{"compound": "zinc-blende SnGe", "method": "PET-OMAD-S (machine-learned potential)", "vL (polycrystal) [km s⁻¹]": 3.852, "S-wave velocity of the polycrystalline material [km s⁻¹]": 2.123, "Debye temperature from elastic wave velocities [K]": 230.6}
{"compound": "B2 FeRh(110)", "system": "17.0 Å film", "method": "optB88-vdW", "net magnetization [μB per atom]": 2.11}
{"compound": "NiSbS(001)", "space_group": "P2₁3, #198", "system": "11.7 Å film", "method": "LDA", "D(E) averaged from about 0.2 eV below to about 0.2 eV above EF [states/eV per atom]": 0.470}
{"compound": "TaNb₂N₃", "space_group": "P6̄m2, #187", "system": "neutral interstitial carbon atom (Cᵢ), 24-atom cell, from the pure elements", "method": "PBE", "remark": "doubtful: it includes the strain energy of another functional's geometry", "defect formation enthalpy ΔHf [eV]": 6.39}
{"compound": "GaAl₃N₄", "space_group": "R3̄m, #166", "system": "neutral nitrogen vacancy (VN) (next to 6 Al), 32-atom cell, from the pure elements", "method": "PBE", "defect formation enthalpy ΔHf [eV]": 5.16}
{"compound": "NbMo₃S₄Se₄", "space_group": "Pm, #6", "method": "rev-vdW-DF2", "D(E) averaged from about 0.4 eV below to about 0.4 eV above EF [states/eV per atom]": 0.337}
{"compound": "vacancy-ordered double perovskite Cs₂SnCl₆", "measured": "band gap = 3.9 eV (vacancy-ordered double perovskite)", "method": "PBEsol", "calculated bandgap energy [eV]": 2.61}
{"compound": "Hf₂ZrC₂N", "space_group": "P3m1, #156", "system": "neutral zirconium vacancy (VZr), under +2.4% of biaxial strain in the (0001) plane, 24-atom cell", "method": "PBEsol", "D(E) averaged from about 0.4 eV below to about 0.4 eV above EF [states/eV per atom]": 0.244}